DFT results

[r²SCAN] SnTlAlHgBr4 in Cm, no. 8 (remark: doubtful: it includes the strain energy of another functional's geometry): energy of mixing from HgTl2SnBr4 and HgAl2SnBr4 in the C2/m structure = 3.273 meV/atom